PBEsol run on rhombohedral In2Sc2YN5 (#166) finished: enthalpy of formation = -1.12 eV/atom